Calculated properties

We ran r2SCAN + one-dimensional multiphonon theory with HSE06 coupling on Si on N's site in wurtzite GaN [P63mc] (net spin 1 μB at charge 0 and 0 μB at charge -1) (remark: from an extrapolated curve; other routes probably dominate; such values missed their lab check badly, and real capture can be far faster) and found that its direct NMP hole capture cross section, 300 K, charge state -1 is 6.6e-17 cm². When the aqueous oxidation of the Ge-Si bond of Ge(SiH3)(OH)2-SiH3 (a cluster model of SiGe) by H2O2 (2 further explicit waters, etchant at 1 mol/L, multistep oxidation) is calculated with r2SCAN-D4/SMD//B3LYP-D4 (remark: this method missed its lab check; in ωB97M-V/SMD it lies below a neighboring minimum, so is no barrier from that side), the first transition-state Gibbs energy referenced to infinitely separated reactants (silicon–oxygen bond formation and 2 hydrogen transfers, 25 °C) is 62.1 kJ mol⁻¹ and the free energy of the hydrogen-transfer transition state TS2 with respect to the isolated reactants at 25 °C is 63.3 kJ mol⁻¹. We ran PBEsol on Al3 on S-deficient monolayer MoS2 (freestanding, one S vacancy per 16 top S sites) (most stable cluster geometry obtained, surface reaction not included) (remark: the same calculation in r2SCAN+rVV10 missed its lab check; each separated part has a vacancy of its own; a much lower form may have been missed; a cluster changed between flat and heaped in this method; the flat form isn't level) and found that its Eb/n relative to isolated adatoms (positive = attractive) is 0.17 eV and its binding energy of one atom to the rest of the adsorbed cluster, relative to an isolated adatom (positive if bound) is -0.09 eV. We ran HSE06 on r2SCAN geometries on an Sn atom dissolved interstitially in amorphous AlN (Fermi energy at midgap) (remark: not checked against measurements; a learned potential made the glass) and found that its lowest-energy charge state is 1 e. We ran PBEsol on Fe_i in zinc-blende AlAs (charge-neutral, N↑ − N↓ = 2) and found that its iron–aluminum distance for the 4 closest aluminum neighbors is 2.51 angstrom, its Fe–Al bond-stretching stiffness for each of the 4 Al atoms closest to Fe is 2.4 eV/Å², its iron–arsenic distance for the 6 closest arsenic neighbors is 2.82 angstrom and its Fe–As bond-stretching stiffness for each of the 6 As atoms closest to Fe is 0.5 eV/Å². When F_i-V_Ge in alpha-Ge (net spin moment: 1 μB for charge 0, 2 μB for charge -1) is calculated with HSE06 (remark: the spin is unsure; such energies were too low in their lab check), the classical (Franck-Condon) emission energy for radiative electron capture at charge 0 is 0.36 eV, the vertical defect-to-conduction-band transition energy, initial charge -1 is 0.58 eV, the vertical emission energy for radiative capture of a hole by the defect in charge state -1 is 0.21 eV and the vertical photoionization energy for hole emission from charge state 0 is 0.43 eV. We ran r2SCAN on Cu [Fm-3m] (under a constant hydrostatic pressure of 4 GPa, in tension along [100], other stresses relaxed, stress and strain counted from the hydrostatic state) and found that its relative change in volume ΔV/V0 under 1% tensile strain is 0.2 %, its relative change in volume ΔV/V0 under 2.5% tensile strain is 0.5 %, its relative change in volume ΔV/V0 under 5% tensile strain is 1.1 % and its relative change in volume ΔV/V0 under 7.5% tensile strain is 1.9 %. We ran TASK on r2SCAN geometries on heavily nitrogen-doped 3C-SiC (F-43m, doping concentration 1.5×10²¹ cm⁻³, 3.12% C-site substitution) (without spin-orbit coupling, periodic arrangement of neutral dopant atoms, undoped bulk r2SCAN cell dimensions) (remark: the same calculation in HSE06 missed its lab check) and found that its optical mass for the same number of electrons added to the frozen bands of the undoped host is 0.348 m_0 and its bare plasma frequency ωp of the pristine host under rigid-band n-type doping to the same carrier density is 2.45 eV. When gaseous As(OH)⁻ (doublet, anion of: hydroxoarsenic) is calculated with ωB97X-D3(BJ), the zero-point vibrational energy is 0.336 eV. When NH2 adsorbed on Ir(111) (simulation cell of 1.03 nm² in the surface plane) is calculated with rev-vdW-DF2, the mean formation energy per adsorbate at 15.5 per nm², against NH3(g) and H2(g) is 0.23 eV. We ran r2SCAN on interstitial H at the coincidence interface of Al3Sc(111) with N-terminated TiN(111) (one solute atom per 0.87 nm², matched at 1:4 surface cells, rotated by 0°, TiN strained by -3.4% and -3.4%) (remark: this method missed its lab check; an idealized interface, with no sites tried inside the TiN; the conductor would break within itself first) and found that its Rice-Wang embrittlement energy per solute atom, signed negative for embrittlers and positive for cohesion enhancers, solute ending up on the Al3Sc fracture surface is -0.36 eV and its ΔW_sep (solute on the Al3Sc fracture surface) is -0.07 J/m^2. We ran RPBE//r2SCAN+rVV10 on HF adsorbed at 2.1 nm⁻² on hydroxylated bixbyite Y2O3(111) bearing 3.1 bridge-bonded OH per nm² (lateral cell area of 1.94 nm²) and found that its vacuum level offset between the modified and unmodified surfaces (modified minus unmodified), referenced to the bulk-like region of the slab is -0.54 eV.